Simulation summary

Within r2SCAN+rVV10, K₂AuBr₄ (space group P2/m, #10) is found to have a mean atomic volume of 33 A^3/atom.
Within r2SCAN+U, Cs₂FeO(PO₄) (space group P2₁/m, #11) is found to have a net spin moment of 0.0 Bohr magnetons per atom.
La₂MgAs₂I₂ (space group R3̄m, #166) was studied in GGA-PBE, where its mass density equals 4.79 g/cm3, its E_compound − E_competing phases equals 67 meV/atom and its cohesive energy equals 3.93 eV per atom.
EuBrCl (space group P4/nmm, #129) was studied in r2SCAN+rVV10, where its mass density equals 4.97 g/cm3, its E_compound − E_competing phases equals 76 meV/atom and its cohesive energy equals 4.28 eV per atom.
Within HSE, Cr₂NbWO₈ (space group Cm, #8) is found to have a theoretical smallest direct gap of 1.61 eV.
RuOF₃ (space group Immm, #71) was studied in r²SCAN, where its maximum on-site magnetic moment equals 1.19 μB, its μ_0M equals 0.00 T and its energy gain of the FM state over the most stable alternative spin configuration equals -235 meV per magnetic atom.
InTeBr (space group P2₁/c, #14) was studied in r2SCAN+rVV10, where its formation energy equals -0.7 eV per atom.
Mg₃(O₂)₄ (space group R3̄m, #166) was studied in r2SCAN+rVV10, where its mean atomic volume equals 11 A^3/atom.
Within r²SCAN, TiFeCo2 (space group Fm-3m) is found to have a maximum on-site magnetic moment of 3.17 μB, a μ_0M of 1.35 T, an unsigned degree of spin polarisation at E_F of 56 % and an energy gain of the FM state over the most stable alternative spin configuration of 168 meV per magnetic atom.
Within the learned potential PET-OMat, Dy4MgSb5 (space group I4/m) is found to have an E(lowest other structure found) − E(crystal) from an ML potential at its own optimized geometries of 89 meV/atom.
Y₃AlI₃ (space group P3̄1m, #162) was studied in r²SCAN, where its mean atomic volume equals 36 A^3/atom.
Within r²SCAN, Ba₃Mg₄Ir₄ (space group I4̄3m, #217) is found to have a net spin moment of 0.0 Bohr magnetons per atom.
MgNiSi (space group Cmcm, #63) (no spin) was studied in r²SCAN, where its bulk elastic modulus equals 132 GPa.
Within GGA-PBE, Sc₃GeO (space group Pm3̄m, #221) is found to have a mean atomic volume of 16 A^3/atom.
SrCd₂I₆ (space group P3̄m1, #164) was studied in HSE06+D3, where its formation energy equals -1.1 eV per atom.
Within rev-vdW-DF2, Na₂TiS₃ (space group C2/m, #12) is found to have a mean atomic volume of 19 A^3/atom.
BaBeTiO₄ (space group Cm, #8) was studied in r²SCAN, where its mass density equals 4.02 g/cm3, its E_compound − E_competing phases equals 72 meV/atom and its cohesive energy equals 6.34 eV per atom.
Within r²SCAN, Cs₄PdSn₄ (space group P4₂/n, #86) is found to have a net spin moment of 0.0 Bohr magnetons per atom.
manganese oxyhydroxide (space group Pmn2₁, #31) was studied in r2SCAN+U+rVV10, where its maximum on-site magnetic moment equals 3.31 μB, its μ_0M equals 0.00 T and its energy gain of the FM state over the most stable alternative spin configuration equals -33 meV per magnetic atom.
Within HSE, La5Pb3I (space group P63/mcm) is found to have a theoretical bandgap of 0.0 eV.
CsRbKP (space group P6₃mc, #186) was studied in r²SCAN, where its mean atomic volume equals 40 A^3/atom.
S₂O₂Cl₅ (space group R3, #146) was studied in r2SCAN+rVV10, where its theoretical bandgap equals 2.7 eV.
Within r²SCAN, Sc₂O₂Se (space group P3̄m1, #164) is found to have a formation energy of -3.2 eV per atom.
Within r²SCAN, MgMnN₂ (space group R3̄m, #166) is found to have a formation energy of -0.9 eV per atom.